Relaxed structures from a DFT study of Ru on Mg's site in Mg3CdTe4 (P-43m)

They can include metastable forms and reference structures, such as a clean host or a free molecule. Learned potentials proposed many of the starting structures, and made any amorphous part.

A periodic cell (Cd12Mg35RuTe48, charge +2), relaxed in r2SCAN+rVV10:
96
Lattice="6.4584 12.9167 6.4584 6.4584 6.4584 -12.9167 -6.4584 12.9167 -6.4584" pbc="T T T"
Te 1.47 21.136 -17.616
Mg 3.232 19.371 -16.077
Te 1.626 17.721 -14.553
Te 4.829 14.525 -14.527
Te 4.781 27.425 -14.543
Mg 3.237 16.139 -12.894
Cd 0.078 19.348 -12.873
Mg 3.234 22.542 -12.906
Te 1.66 14.515 -11.262
Te 8.086 14.577 -11.255
Te -1.636 17.76 -11.301
Te 4.812 17.759 -11.284
Te 1.625 21.026 -11.256
Te 8.089 21.03 -11.281
Te 4.798 24.187 -11.31
Te 5.009 11.156 -11.143
Ru 6.458 9.675 -9.676
Mg 0 16.143 -9.678
Mg 6.457 16.2 -9.68
Mg 3.235 19.376 -9.662
Mg 6.459 22.614 -9.679
Mg 3.227 25.807 -9.677
Mg 6.458 29.02 -9.683
Mg 3.228 12.923 -9.616
Mg -0.004 22.603 -9.636
Te 4.982 8.215 -8.202
Te 7.915 11.158 -8.216
Te 1.619 11.282 -8.097
Te -1.671 14.559 -8.064
Te 4.828 14.578 -8.103
Te 1.622 17.741 -8.088
Te 8.1 17.766 -8.08
Te 4.817 21.031 -8.087
Te 1.632 24.198 -8.074
Te 8.123 24.198 -8.051
Te 4.818 27.453 -8.091
Mg 9.675 16.146 -6.469
Mg -3.221 16.214 -6.459
Cd 6.443 19.389 -6.464
Cd 12.828 19.354 -6.488
Mg 9.683 22.55 -6.454
Mg 3.23 29.057 -6.469
Mg -3.235 9.684 -6.443
Mg 3.22 9.76 -6.447
Cd 0 12.938 -6.444
Cd 6.374 12.959 -6.421
Mg 3.229 16.172 -6.445
Cd 0.011 19.393 -6.446
Mg 3.216 22.601 -6.438
Cd 6.447 25.825 -6.446
Te 1.658 8.104 -4.858
Te -1.662 11.317 -4.814
Te 4.833 11.27 -4.804
Te 1.655 14.548 -4.83
Te 8.105 14.517 -4.847
Te -1.624 17.729 -4.808
Te 4.84 17.749 -4.818
Te 11.287 17.724 -4.808
Te 1.622 21.019 -4.791
Te 8.084 21.029 -4.808
Te 4.809 24.206 -4.812
Mg 9.682 19.377 -3.293
Mg 3.235 6.478 -3.232
Mg 0.002 9.695 -3.233
Mg 3.233 12.93 -3.21
Mg 0.033 16.14 -3.228
Mg 6.481 16.155 -3.241
Mg 3.227 19.372 -3.227
Mg -0.029 22.601 -3.206
Mg 6.423 22.608 -3.224
Mg 3.213 25.836 -3.228
Te 1.631 4.816 -1.648
Te 4.806 8.087 -1.613
Te 1.628 11.285 -1.639
Te -1.63 14.562 -1.643
Te 4.846 14.567 -1.647
Te 1.64 17.736 -1.636
Te 8.133 17.777 -1.645
Te 4.807 21.018 -1.63
Te 1.619 24.222 -1.594
Cd 0.089 6.502 -0.026
Mg 3.232 9.711 0.004
Cd 0.012 12.922 0.011
Cd 6.45 12.921 0.003
Mg 3.236 16.142 -0.01
Cd 0.01 19.361 -0.001
Cd 6.449 19.381 -0.016
Te 4.821 11.288 1.648
Te 8.102 14.556 1.627
Te 4.827 17.746 1.62
Te 1.642 20.995 1.643
Mg 3.231 6.46 3.168
Mg 3.215 12.924 3.215
Mg 6.459 16.148 3.188
Mg 3.235 19.355 3.229
Te 4.824 14.576 4.809

A periodic cell (Cd12Mg35RuTe48, charge -1, atomic moments summing to 2.4 μB), relaxed in r2SCAN+rVV10:
96
Lattice="6.4584 12.9167 6.4584 6.4584 6.4584 -12.9167 -6.4584 12.9167 -6.4584" pbc="T T T"
Cd 0.045 19.422 -19.327
Te 1.596 21.066 -17.682
Mg 3.189 19.398 -16.168
Mg 3.233 12.917 -16.137
Mg 0.002 16.16 -16.145
Te 4.809 21.011 -14.558
Te 1.632 17.744 -14.542
Cd -0.046 19.421 -12.965
Mg 3.27 9.71 -12.885
Cd 0.01 12.922 -12.917
Cd 6.414 12.874 -12.873
Mg 3.226 16.142 -12.923
Mg -3.223 16.154 -12.915
Cd 6.447 19.385 -12.924
Mg 3.189 22.625 -12.949
Cd 6.449 25.841 -12.916
Te 1.644 14.546 -11.273
Te -1.626 17.744 -11.283
Te 4.826 17.735 -11.281
Te 1.633 21.003 -11.291
Te 4.819 24.191 -11.291
Te 8.096 27.469 -11.277
Te 4.871 11.225 -11.225
Mg 3.27 6.484 -9.667
Mg 0.014 9.69 -9.686
Ru 6.459 9.685 -9.687
Mg -3.229 12.914 -9.679
Mg 3.268 12.883 -9.71
Mg 9.649 12.884 -9.666
Mg -0.003 16.14 -9.69
Mg 6.459 16.13 -9.687
Mg 3.223 19.375 -9.696
Mg 9.693 19.376 -9.677
Mg 6.459 22.61 -9.687
Mg 3.231 25.833 -9.697
Te 4.864 8.15 -8.152
Te 8.048 11.225 -8.15
Te 1.645 11.283 -8.093
Te 4.824 14.544 -8.09
Te -1.64 14.556 -8.088
Te 1.632 17.74 -8.092
Te 8.091 17.735 -8.091
Te 4.822 21.008 -8.095
Te 11.284 21.007 -8.087
Te 1.633 24.197 -8.099
Te 8.1 24.193 -8.086
Te 4.824 27.469 -8.096
Cd 0.013 6.465 -6.458
Mg -3.229 9.695 -6.455
Mg 3.266 9.664 -6.489
Cd 0.001 12.911 -6.467
Cd 6.505 12.876 -6.504
Mg 3.234 16.139 -6.464
Cd -0.013 19.369 -6.453
Cd 6.472 19.387 -6.451
Mg 3.231 22.607 -6.458
Mg -3.268 16.123 -6.431
Mg 9.693 16.145 -6.449
Te 1.646 8.101 -4.824
Te -1.637 11.29 -4.82
Te 4.827 11.287 -4.836
Te 1.633 14.552 -4.823
Te 8.09 14.55 -4.824
Te -1.647 17.736 -4.824
Te 4.825 17.743 -4.827
Te 11.287 17.745 -4.828
Te 1.635 21.009 -4.824
Te 8.107 21.014 -4.817
Te 4.828 24.201 -4.823
Mg 0.002 3.23 -3.213
Mg 3.226 6.448 -3.23
Mg -0.002 9.687 -3.234
Mg 6.457 9.686 -3.249
Mg 3.233 12.907 -3.239
Mg -0.013 16.144 -3.231
Mg 6.467 16.149 -3.23
Mg 3.231 19.374 -3.226
Mg 0 22.604 -3.221
Te 1.633 4.83 -1.628
Te -1.628 8.094 -1.636
Te 4.823 8.096 -1.641
Te 1.634 11.283 -1.634
Te 4.822 14.552 -1.639
Te 1.63 17.739 -1.634
Te 8.102 17.746 -1.638
Te -1.646 21.007 -1.644
Te 4.825 21.015 -1.635
Te 1.631 24.199 -1.63
Mg 3.224 9.68 0.004
Cd 6.463 12.92 0.001
Mg 3.232 16.149 0.003
Te 1.634 8.086 1.632
Te 4.825 11.282 1.633
Te 1.637 14.55 1.637
Te 8.098 14.556 1.638
Te 4.831 17.744 1.636

A periodic cell (Cd12Mg35RuTe48, charge +1, atomic moments summing to 0.8 μB), relaxed in r2SCAN+rVV10:
96
Lattice="6.4584 12.9167 6.4584 6.4584 6.4584 -12.9167 -6.4584 12.9167 -6.4584" pbc="T T T"
Cd 0.008 19.405 -19.31
Te 1.633 21.048 -17.54
Mg 0.01 16.121 -16.127
Mg 3.304 19.315 -16.045
Te 4.855 14.517 -14.499
Te 1.638 17.715 -14.523
Te 4.793 27.421 -14.534
Mg 3.226 9.682 -12.879
Cd -0.006 12.916 -12.9
Cd 6.503 12.904 -12.852
Mg 3.25 16.134 -12.882
Mg -3.22 16.152 -12.915
Cd 0.032 19.416 -12.944
Mg 3.227 22.547 -12.927
Cd 6.474 25.825 -12.896
Te 1.62 14.563 -11.261
Te 4.835 17.749 -11.266
Te -1.63 17.791 -11.313
Te 1.63 21.016 -11.264
Te 4.802 24.181 -11.307
Te 8.11 27.454 -11.255
Te 8.105 14.563 -11.238
Te 4.849 11.253 -11.117
Ru 6.461 9.692 -9.796
Mg 3.259 6.493 -9.73
Mg -0.021 9.695 -9.669
Mg -3.234 12.919 -9.665
Mg -0.02 16.178 -9.676
Mg 6.47 16.177 -9.659
Mg 3.234 19.375 -9.671
Mg 0.006 22.604 -9.651
Mg 6.461 22.614 -9.678
Mg 3.232 25.813 -9.684
Mg 3.171 12.973 -9.608
Mg 9.718 19.396 -9.649
Te 4.986 8.258 -8.236
Te 7.952 11.099 -8.227
Te 1.607 11.292 -8.071
Te -1.655 14.564 -8.056
Te 4.832 14.571 -8.079
Te 1.637 17.742 -8.077
Te 8.116 17.758 -8.068
Te 4.82 21.024 -8.086
Te 1.641 24.2 -8.072
Te 8.11 24.202 -8.061
Te 4.818 27.457 -8.088
Te 11.314 21.039 -8.037
Cd 0.017 6.459 -6.458
Mg 3.254 9.743 -6.474
Cd 6.434 12.88 -6.493
Cd 6.453 19.385 -6.457
Mg -3.221 9.681 -6.427
Cd -0.007 12.935 -6.416
Mg 9.695 16.143 -6.448
Mg -3.214 16.167 -6.403
Mg 3.238 16.164 -6.43
Cd 0.024 19.392 -6.436
Mg 3.227 22.602 -6.435
Te 1.689 8.094 -4.852
Te 8.098 14.498 -4.864
Te -1.613 11.262 -4.79
Te 4.843 11.276 -4.808
Te 1.66 14.547 -4.805
Te -1.598 17.733 -4.796
Te 4.844 17.749 -4.804
Te 11.301 17.732 -4.803
Te 1.638 21.022 -4.78
Te 8.08 21.028 -4.805
Te 4.815 24.206 -4.805
Mg 0.018 3.233 -3.215
Mg -3.205 6.447 -3.204
Mg 3.236 6.461 -3.203
Mg 0.041 9.657 -3.204
Mg 3.253 12.921 -3.204
Mg 0.042 16.142 -3.203
Mg 6.5 16.144 -3.243
Mg -3.237 19.335 -3.249
Mg 3.241 19.375 -3.208
Mg -0.01 22.603 -3.181
Te 8.144 17.777 -1.651
Te 1.644 4.813 -1.589
Te 4.826 8.09 -1.608
Te 1.66 11.274 -1.616
Te -1.583 14.543 -1.605
Te 4.858 14.568 -1.633
Te 1.658 17.741 -1.608
Te 4.825 21.014 -1.612
Te 1.632 24.222 -1.572
Mg 3.253 9.696 0.032
Cd 0.051 12.913 0.045
Cd 6.468 12.924 0.017
Mg 3.26 16.147 0.015
Te 8.11 14.563 1.649
Te 4.854 17.747 1.648
Te 4.841 11.294 1.67
Te 1.669 14.57 1.67

A periodic cell (Cd6Mg17RuTe24, net moment 4 μB), relaxed in HSE06:
48
Lattice="6.4584 -6.4584 6.4584 6.4584 -6.4584 -6.4584 6.4584 12.9167 0" pbc="T T T"
Te 8.043 -4.794 -4.797
Te 11.298 -1.641 -4.821
Te 8.087 1.633 -4.817
Te 11.293 4.823 -4.812
Mg 9.678 -6.452 -3.226
Ru 6.458 -3.229 -3.231
Mg 9.682 -0.017 -3.241
Mg 12.928 3.215 -3.231
Mg 9.7 6.47 -3.235
Te 4.879 -4.793 -1.66
Te 8.044 -1.667 -1.663
Te 8.103 -8.104 -1.629
Te 11.289 -4.831 -1.639
Te 14.567 -1.644 -1.635
Te 4.814 1.637 -1.624
Te 11.281 1.615 -1.641
Te 8.104 4.829 -1.643
Cd 12.916 -6.468 0.002
Mg 3.238 -3.219 -0.017
Mg 9.682 -3.243 -0.015
Mg 16.153 -3.234 0.015
Cd 0.005 0.003 0.003
Cd 6.46 -0.009 -0.011
Cd 12.925 -0.01 -0.006
Mg 3.223 3.236 0.013
Mg 9.692 3.223 -0.009
Mg 16.154 3.218 0.013
Cd 6.465 6.454 -0.006
Cd 12.916 6.456 -0.014
Te 8.1 -4.837 1.63
Te 4.817 -1.628 1.635
Te 11.275 -1.639 1.62
Te 8.101 1.623 1.622
Te 14.545 1.632 1.638
Te 11.279 4.825 1.623
Te 8.107 8.091 1.617
Te 11.331 -8.124 1.66
Mg 9.696 -6.468 3.233
Mg 6.461 -3.232 3.223
Mg 12.908 -3.226 3.231
Mg 9.691 -0.006 3.225
Mg 6.476 3.217 3.228
Mg 12.904 3.23 3.226
Mg 9.692 6.458 3.225
Te 4.826 -4.825 4.822
Te 8.095 -1.637 4.82
Te 11.279 1.63 4.826
Te 14.544 4.823 4.818

A periodic cell (Cd6Mg17RuTe24, charge -1, net moment 3 μB), relaxed in HSE06:
48
Lattice="6.4584 -6.4584 6.4584 6.4584 -6.4584 -6.4584 6.4584 12.9167 0" pbc="T T T"
Te 8.066 -4.788 -4.787
Te 11.279 -1.626 -4.83
Te 8.085 1.625 -4.836
Te 11.295 4.827 -4.836
Mg 9.66 -6.44 -3.255
Ru 6.461 -3.233 -3.231
Mg 12.903 -3.232 -3.232
Mg 9.652 -0.023 -3.211
Mg 6.451 3.211 -3.228
Mg 12.925 3.238 -3.229
Mg 9.729 6.476 -3.212
Te 4.86 -4.792 -1.674
Te 8.063 -1.672 -1.674
Te 8.099 -8.098 -1.627
Te 11.274 -4.821 -1.637
Te 1.648 -1.644 -1.64
Te 14.554 -1.638 -1.638
Te 4.822 1.63 -1.625
Te 11.282 1.63 -1.643
Te 8.1 4.817 -1.647
Mg 9.72 -9.665 0.022
Cd 12.858 -6.493 0.021
Cd 6.429 -6.427 -0.041
Mg 3.273 -3.248 -0.027
Mg 9.646 -3.218 -0.026
Mg 16.149 -3.233 0.01
Cd 0.067 0.027 0.021
Cd 6.493 -0.043 -0.039
Cd 12.912 -0.005 0.002
Mg 3.201 3.202 0.021
Mg 9.689 3.224 0.002
Cd 6.473 6.451 -0.001
Te 8.091 -4.836 1.635
Te 4.828 -1.629 1.636
Te 11.277 -1.645 1.632
Te 8.087 1.634 1.634
Te 14.559 1.621 1.628
Te 11.29 4.817 1.633
Te 8.103 8.096 1.631
Te 11.314 -8.132 1.673
Mg 9.718 -6.481 3.203
Mg 6.46 -3.232 3.225
Mg 9.68 -0.007 3.227
Mg 12.932 3.225 3.225
Mg 9.702 6.461 3.229
Te 4.833 -4.833 4.833
Te 8.089 -1.631 4.829
Te 11.287 1.629 4.822

A periodic cell (Cd6Mg17RuTe24, charge +4, net moment 2 μB), relaxed in HSE06:
48
Lattice="6.4584 -6.4584 6.4584 6.4584 -6.4584 -6.4584 6.4584 12.9167 0" pbc="T T T"
Te 11.326 -1.686 -4.787
Te 8.062 1.656 -4.738
Te 11.319 4.796 -4.735
Te 7.86 -4.669 -4.646
Mg 9.793 0.049 -3.337
Mg 9.589 6.405 -3.338
Ru 6.455 -3.223 -3.201
Mg 12.957 3.122 -3.225
Mg 9.765 -6.538 -3.12
Te 5.032 -4.68 -1.764
Te 7.89 -1.776 -1.764
Te 11.314 -4.829 -1.656
Te 14.595 -1.645 -1.608
Te 11.291 1.586 -1.629
Te 4.8 1.677 -1.633
Te 14.579 4.78 -1.638
Te 8.093 4.86 -1.636
Cd 13.126 -6.315 -0.118
Mg 9.689 3.224 -0.078
Mg 9.788 -3.312 0.041
Mg 16.152 -3.234 0.03
Cd 12.951 -0.021 -0.024
Mg 16.101 3.092 -0.043
Mg 3.283 3.365 -0.039
Cd 6.437 6.461 -0.023
Mg 9.589 9.769 0.04
Cd 6.323 0.142 0.109
Cd 13.057 6.303 0.111
Te 8.118 -4.83 1.605
Te 4.805 -1.64 1.612
Te 11.258 -1.601 1.589
Te 8.151 1.605 1.581
Te 11.226 4.847 1.581
Te 8.121 8.054 1.588
Te 14.517 1.682 1.666
Te 11.505 -8.241 1.801
Mg 6.463 -3.237 3.193
Mg 12.88 -3.132 3.231
Mg 9.71 0.007 3.228
Mg 6.571 3.211 3.222
Mg 12.803 3.232 3.216
Mg 9.668 6.446 3.227
Mg 9.62 -6.387 3.34
Te 4.847 -4.807 4.796
Te 8.076 -1.661 4.795
Te 14.519 4.818 4.794
Te 11.248 1.631 4.853
Cd 12.715 6.3 6.336

A periodic cell (Cd6Mg17RuTe24, charge -2, net moment 2 μB), relaxed in HSE06:
48
Lattice="6.4584 -6.4584 6.4584 6.4584 -6.4584 -6.4584 6.4584 12.9167 0" pbc="T T T"
Te 11.315 4.826 -4.869
Te 11.264 -1.622 -4.838
Te 7.955 -4.659 -4.666
Mg 9.626 -6.386 -3.325
Mg 12.887 -3.224 -3.231
Mg 9.684 0.046 -3.227
Mg 12.962 3.284 -3.233
Mg 9.699 6.407 -3.227
Ru 6.462 -3.232 -2.958
Te 11.272 -4.832 -1.653
Te 8.123 -1.598 -1.714
Te 11.261 8.053 -1.715
Te 8.155 -8.085 -1.626
Te 14.555 -1.627 -1.65
Te 4.766 1.618 -1.624
Te 11.321 1.681 -1.643
Te 8.063 4.768 -1.646
Cd 6.421 -6.42 -0.085
Mg 3.293 -3.264 -0.08
Mg 9.628 -3.203 -0.079
Cd 6.5 -0.048 -0.084
Mg 16.149 -3.234 0
Cd 12.912 0.003 0.004
Mg 9.691 3.225 0.016
Cd 6.472 6.442 0.001
Mg 9.787 -9.634 0.06
Cd 12.765 -6.559 0.067
Cd 0.157 0.092 0.066
Mg 3.133 3.171 0.058
Te 8.099 -4.84 1.605
Te 14.523 -4.833 1.589
Te 11.274 -1.654 1.621
Te 4.819 -1.624 1.606
Te 8.075 1.64 1.641
Te 14.575 1.616 1.622
Te 11.303 4.812 1.642
Te 8.106 8.103 1.62
Te 11.424 -8.262 1.796
Mg 9.75 -6.535 3.133
Mg 12.875 -3.294 3.226
Mg 6.46 -3.232 3.199
Mg 9.663 -0.025 3.221
Mg 12.95 3.216 3.228
Mg 9.717 6.478 3.224
Te 8.109 -8.093 4.804
Te 4.851 -4.831 4.831
Te 8.069 -1.632 4.829
Te 11.285 1.618 4.809

A periodic cell (Cd6Mg17RuTe24, charge -4, net moment 2 μB), relaxed in HSE06:
48
Lattice="6.4584 -6.4584 6.4584 6.4584 -6.4584 -6.4584 6.4584 12.9167 0" pbc="T T T"
Te 8.02 -4.754 -4.761
Te 11.259 -1.614 -4.786
Te 11.316 4.838 -4.839
Mg 9.683 -6.433 -3.318
Ru 6.282 -3.562 -3.174
Mg 12.967 3.284 -3.179
Mg 9.769 6.555 -3.236
Mg 12.858 -3.235 -3.136
Mg 9.523 -0.016 -3.081
Mg 6.564 3.024 -3.071
Te 7.939 -1.903 -1.828
Te 4.621 1.593 -1.681
Te 11.386 1.612 -1.662
Te 8.083 4.947 -1.703
Te 8.103 -8.026 -1.588
Te 11.181 -4.8 -1.573
Te 14.552 -1.6 -1.597
Te 11.16 8.106 -1.5
Cd 7.482 0.883 -1.088
Mg 9.346 2.913 -0.217
Mg 9.753 -9.622 0.019
Cd 12.739 -6.56 0.022
Mg 16.155 -3.237 -0.006
Mg 9.538 -3.133 -0.024
Cd 0.144 0.051 -0.001
Mg 3.187 3.176 0.042
Cd 12.78 6.455 0.037
Mg 3.279 -3.119 0.114
Cd 12.871 -0.035 0.075
Cd 6.49 6.436 0.071
Te 14.547 -4.871 1.51
Te 11.136 4.655 1.542
Te 8.025 -4.85 1.644
Te 4.904 -1.492 1.581
Te 14.557 1.65 1.604
Te 11.298 -1.716 1.711
Te 8.106 8.119 1.688
Te 11.386 -8.273 1.764
Te 8.049 1.592 1.896
Mg 9.689 -6.555 3.12
Mg 6.361 -3.177 3.169
Mg 12.863 3.212 3.179
Mg 9.721 6.406 3.194
Mg 9.679 -0.062 3.316
Te 14.525 4.752 4.778
Te 11.274 8.056 4.817
Te 8.037 -1.688 4.862
Te 11.324 1.607 4.862

A periodic cell (Cd6Mg17RuTe24, charge -3, net moment 1 μB), relaxed in HSE06:
48
Lattice="6.4584 -6.4584 6.4584 6.4584 -6.4584 -6.4584 6.4584 12.9167 0" pbc="T T T"
Te 8.012 -4.729 -4.762
Te 11.234 -1.618 -4.816
Te 11.316 4.841 -4.839
Mg 9.639 -6.408 -3.337
Ru 6.547 -3.364 -3.165
Mg 12.868 -3.189 -3.198
Mg 9.591 -0.016 -3.165
Mg 12.935 3.284 -3.195
Mg 9.758 6.47 -3.169
Te 7.951 -1.709 -1.786
Te 11.229 -4.791 -1.659
Te 4.868 -4.729 -1.743
Te 8.148 -8.081 -1.615
Te 14.554 -1.615 -1.614
Te 4.802 1.607 -1.645
Te 11.27 1.668 -1.626
Te 8.061 4.797 -1.644
Cd 6.388 -6.378 -0.126
Mg 9.554 -3.158 -0.105
Cd 6.595 -0.023 -0.061
Mg 3.307 -3.275 -0.038
Mg 16.152 -3.226 0.04
Cd 0.203 0.001 0.01
Cd 12.889 0.015 0.021
Mg 3.167 3.161 0.016
Mg 9.681 3.257 0.034
Cd 6.461 6.439 0.033
Mg 9.802 -9.624 0.07
Cd 12.706 -6.548 0.061
Te 8.091 -4.838 1.602
Te 14.518 -4.843 1.591
Te 4.847 -1.62 1.607
Te 11.241 -1.647 1.621
Te 14.586 1.602 1.619
Te 11.309 4.836 1.646
Te 8.104 1.709 1.714
Te 8.085 8.101 1.662
Te 11.448 -8.293 1.813
Mg 9.777 -6.533 3.103
Mg 12.878 -3.285 3.215
Mg 6.46 -3.234 3.2
Mg 12.952 3.2 3.204
Mg 9.658 -0.014 3.255
Mg 9.72 6.485 3.252
Te 8.164 -8.162 4.74
Te 4.864 -4.838 4.85
Te 8.06 -1.624 4.843
Te 11.291 1.634 4.832

A periodic cell (Cd6Mg17RuTe24, charge +3, net moment 1 μB), relaxed in HSE06:
48
Lattice="6.4584 -6.4584 6.4584 6.4584 -6.4584 -6.4584 6.4584 12.9167 0" pbc="T T T"
Te 11.317 -1.669 -4.8
Te 8.06 1.666 -4.771
Te 11.309 4.785 -4.769
Te 7.911 -4.67 -4.657
Mg 9.735 0.025 -3.332
Mg 9.636 6.427 -3.33
Ru 6.451 -3.226 -3.209
Mg 12.941 3.133 -3.228
Mg 9.694 -6.511 -3.135
Te 4.989 -4.679 -1.772
Te 7.923 -1.784 -1.769
Te 11.289 -4.852 -1.634
Te 14.572 -1.65 -1.63
Te 11.268 1.577 -1.644
Te 4.791 1.692 -1.616
Te 14.576 4.757 -1.617
Te 8.101 4.867 -1.649
Cd 13.081 -6.365 -0.077
Mg 9.681 3.223 -0.076
Mg 9.726 -3.315 0.028
Mg 3.182 -3.152 0.023
Mg 16.144 -3.234 0.01
Cd 12.932 -0.027 -0.026
Mg 16.138 3.106 -0.002
Mg 3.231 3.343 -0.001
Cd 6.442 6.469 -0.026
Cd 6.333 0.107 0.074
Cd 13.033 6.334 0.076
Te 8.107 -4.853 1.633
Te 4.797 -1.617 1.637
Te 11.243 -1.625 1.581
Te 8.13 1.603 1.578
Te 11.231 4.845 1.577
Te 8.122 8.076 1.581
Te 14.51 1.66 1.658
Te 11.45 -8.246 1.792
Mg 6.453 -3.235 3.205
Mg 12.883 -3.144 3.229
Mg 9.706 0.004 3.216
Mg 6.524 3.195 3.223
Mg 12.835 3.25 3.22
Mg 9.659 6.448 3.216
Mg 9.673 -6.415 3.323
Te 4.833 -4.823 4.794
Te 8.078 -1.649 4.791
Te 11.256 1.636 4.831
Te 14.532 4.839 4.817
Cd 12.754 6.352 6.382

A periodic cell (Cd6Mg17RuTe24, net moment 2 μB), relaxed in HSE06:
48
Lattice="6.4584 -6.4584 6.4584 6.4584 -6.4584 -6.4584 6.4584 12.9167 0" pbc="T T T"
Cd 6.463 -6.41 -6.358
Te 11.334 -1.634 -4.806
Te 8.089 1.66 -4.816
Te 11.29 4.788 -4.814
Te 8.075 -4.82 -4.622
Mg 9.744 0.049 -3.275
Mg 9.64 6.405 -3.274
Mg 9.761 -6.534 -3.201
Ru 6.459 -3.233 -3.227
Mg 12.976 3.223 -3.235
Te 4.842 -4.804 -1.823
Te 8.075 -1.654 -1.827
Te 14.572 -1.631 -1.655
Te 11.296 -11.26 -1.585
Te 8.153 -8.134 -1.592
Te 11.337 -4.885 -1.608
Te 11.312 1.649 -1.636
Te 4.77 1.671 -1.589
Te 8.076 4.797 -1.643
Cd 6.442 -6.428 -0.112
Mg 3.261 -3.216 -0.101
Mg 9.656 -3.248 -0.105
Cd 6.484 -0.035 -0.108
Mg 16.15 -3.236 -0.015
Cd 12.911 -0.022 -0.01
Mg 9.693 3.224 -0.001
Cd 6.477 6.465 -0.013
Mg 9.728 -9.698 0.115
Cd 12.915 -6.523 0.105
Mg 3.192 3.232 0.114
Te 8.06 -4.804 1.572
Te 4.857 -1.656 1.569
Te 11.233 -1.662 1.582
Te 8.102 1.58 1.595
Te 11.279 4.877 1.59
Te 8.144 8.109 1.584
Te 14.503 1.628 1.654
Te 11.3 -8.106 1.845
Mg 6.457 -3.23 3.226
Mg 12.863 -3.231 3.222
Mg 9.674 -0.041 3.233
Mg 6.495 3.181 3.229
Mg 12.881 3.271 3.225
Mg 9.708 6.493 3.234
Mg 9.616 -6.384 3.263
Te 8.042 -8.043 4.847
Te 11.275 1.619 4.806
Te 8.083 -1.663 4.87

A periodic cell (Cd6Mg17RuTe24, charge +2, net moment 2 μB), relaxed in HSE06:
48
Lattice="6.4584 -6.4584 6.4584 6.4584 -6.4584 -6.4584 6.4584 12.9167 0" pbc="T T T"
Te 8.088 1.632 -4.765
Te 11.273 4.831 -4.762
Te 8.067 -4.703 -4.651
Ru 6.446 -3.239 -3.284
Mg 9.757 -0.012 -3.315
Mg 9.604 6.474 -3.31
Mg 9.775 -6.512 -3.164
Mg 12.916 3.189 -3.22
Te 4.893 -4.594 -1.778
Te 7.984 -1.85 -1.796
Te 11.259 -11.236 -1.605
Te 8.099 -8.09 -1.637
Te 11.369 -4.911 -1.59
Te 14.573 -1.647 -1.629
Te 4.802 1.642 -1.641
Te 11.262 1.592 -1.638
Te 8.097 4.863 -1.641
Cd 6.478 -6.435 -0.06
Cd 6.414 -0.019 -0.061
Mg 9.759 -3.332 -0.011
Mg 16.141 -3.23 0.031
Mg 3.126 -3.118 0.001
Cd 12.913 -0.033 -0.019
Mg 9.679 3.228 -0.036
Mg 16.068 3.18 0.028
Mg 3.296 3.288 0.02
Cd 6.453 6.486 -0.016
Cd 13.01 -6.516 0.082
Cd 19.265 0.06 0.078
Te 8.066 -4.811 1.595
Te 4.829 -1.641 1.6
Te 11.243 -1.647 1.599
Te 8.107 1.555 1.554
Te 11.247 4.905 1.555
Te 8.109 8.107 1.609
Te 14.453 1.673 1.659
Te 4.908 4.785 1.662
Te 11.298 -8.201 1.828
Mg 6.448 -3.226 3.237
Mg 12.898 -3.184 3.229
Mg 9.68 -0.017 3.236
Mg 6.543 3.156 3.234
Mg 12.812 3.297 3.23
Mg 9.677 6.477 3.238
Mg 9.576 -6.395 3.301
Te 11.247 1.642 4.83
Te 8.096 -1.674 4.853
Te 14.439 4.912 4.863

A periodic cell (Cd6Mg17RuTe24, charge +2), relaxed in HSE06:
48
Lattice="6.4584 -6.4584 6.4584 6.4584 -6.4584 -6.4584 6.4584 12.9167 0" pbc="T T T"
Te 8.084 1.651 -4.773
Te 11.274 4.811 -4.773
Te 7.915 -4.691 -4.675
Mg 9.733 -0.01 -3.317
Mg 9.627 6.473 -3.315
Ru 6.442 -3.222 -3.219
Mg 12.924 3.181 -3.223
Mg 9.699 -6.472 -3.146
Te 4.962 -4.687 -1.761
Te 7.938 -1.768 -1.763
Te 8.099 4.868 -1.651
Te 11.254 -11.249 -1.641
Te 11.335 -4.881 -1.602
Te 14.57 -1.641 -1.634
Te 11.26 1.59 -1.649
Te 4.793 1.664 -1.612
Te 14.563 4.801 -1.612
Cd 6.507 -6.483 0.006
Cd 13.042 -6.467 0.017
Mg 9.717 -3.328 0.001
Mg 16.14 -3.229 0.014
Mg 3.179 -3.127 0.001
Cd 6.388 0.025 0.003
Cd 12.908 -0.031 -0.024
Cd 19.233 0.011 0.019
Mg 9.678 3.229 -0.048
Mg 16.108 3.157 0.031
Mg 3.247 3.306 0.032
Cd 6.455 6.485 -0.022
Te 8.097 -4.847 1.638
Te 11.239 -1.65 1.587
Te 4.796 -1.606 1.64
Te 8.12 1.578 1.571
Te 11.234 4.881 1.573
Te 8.116 8.112 1.588
Te 14.463 1.67 1.655
Te 4.894 4.789 1.657
Te 11.43 -8.212 1.774
Mg 6.447 -3.227 3.225
Mg 12.89 -3.177 3.232
Mg 9.696 -0.013 3.222
Mg 6.536 3.169 3.232
Mg 12.82 3.288 3.231
Mg 9.661 6.476 3.222
Mg 9.654 -6.438 3.314
Te 8.102 -1.664 4.815
Te 11.251 1.639 4.827
Te 14.477 4.884 4.854
